Simulation summary

ωB97M-V//ωB97X-D3(BJ) run on gaseous Pb(OH)⁻, triplet, anion of: hydroxolead (remark: the singlet is spin-contaminated, so the true gap is probably about twice this) finished: electronic energy of the singlet relative to the triplet = 0.16 eV
ωB97M-V//ωB97X-D3(BJ) run on dissociative ionization of gaseous SbFCl2 into SbFCl + Cl⁺ + 2 e⁻ by electron impact (remark: not checked against measurements) finished: thermochemical threshold energy at 0 K = 16.45 eV
PBE0-D3(BJ)//ωB97X-D3(BJ) run on the gas-phase dissociative electron attachment e⁻ + HfCpBr2 → HfCpBr⁻ + Br (remark: not checked against measurements) finished: thermochemical threshold energy at 0 K = 3.94 eV
rev-vdW-DF2//r²SCAN+rVV10 run on non-crystalline Si3N4 with 4.3 surface NH2 and 4.3 surface NH per square nanometer, reaction [C2H3O2]* + Hf(OiPr)4 → OiPr* + [C2H3O2]Hf(OiPr)3 (Hf(OiPr)4 = tetraisopropoxohafnium) at a full inhibitor layer of acetic acid (bound by AcOH + NH2* → C2H3O2* + NH3; 4.3 per nm²), less one molecule per cell,, 1.16 nm² cell (remark: not checked against measurements; from a constrained structure, not a true saddle; its edge-sharing tetrahedra may be unusually reactive; one patch of a glass that a learned potential made; the slab has a lower form) finished: transition-state energy (relative to the separated reactants) = 0.85 eV
DFT-HSE06 run on monoclinic HfO2 [P21/c], Fe on Hf's site, in its lowest form at each charge (remark: the spin is unsure; not checked against measurements) finished: relaxation volume (charge 0) = -2.9 Å³
r²SCAN+rVV10 run on (111) CaF2, ligand transfer F* + BCl3 → Cl* + BFCl2, which hands Cl to a top Ca atom (originally bonded to 7 F), 1.52 nm² cell (remark: the saddle may be that of another motion) finished: Bader charge of the reacting F atom at the transition state = -0.87 e, Bader charge of the reacting B atom at the transition state = 2.20 e, Bader charge of the reacting Cl atom at the transition state = -0.73 e
rev-vdW-DF2 run on clean silver (111) surface, ordered monolayer of the carboxylic acid C13H26O2 (R-COOH → RCOO* + ½ H2, R = dodecyl), 3.97 molecules per nm², 2 per cell (remark: this kind of calculation missed its lab check; such tilts were far too large) finished: mean tilt of the tails from the surface normal = 46 degrees
DFT (LDA) run on Zn/Ti co-doped zinc-blende GaN (12.5% Zn and 12.5% Ti, as fractions of cation sites), stress-free, one quasi-random Ga36Zn6Ti6N48 cell (remark: the same calculation in HSE06 missed its lab check) finished: theoretical band gap (counting any defect levels) = 1.8 eV